Computed values

| Formula | Symmetry | System | Functional | Remark | Result | experiment |
|---|---|---|---|---|---|---|
| GaBP₂ | R3m, rhombohedral | -4.5% biaxial strain in the (0001) plane | HSEsol | - | calculated E_g (direct) 1.702 eV | - |
| cubic rhenium trioxide | - | - | SCAN | doubtful | density of states N(E) averaged over approximately E_F ± 0.2 eV 0.212 states/eV per atom | - |
| diamond-cubic germanium | Fd3̄m, cubic | - | DFT-PBE | without LO-TO splitting | top zone-centre optical mode 273 cm-1 | highest zone-centre phonon 301 cm⁻¹ (diamond type, Raman scattering) |
| CsLaNb₂O₇ | P4/mmm, tetragonal | - | HSE06@PBE | - | calculated E_g (direct) 3.805 eV | - |